Calculated properties

HfSe3 (P21/m), Pd substituting for Se (site 3 of 3), 1 in 24; rVV10; substitution energy 1.93 eV
orthorhombic PtSnS2Te2 (#44); BEEF-vdW; density of states within about 0.4 eV of the Fermi level 0.228 states/eV per atom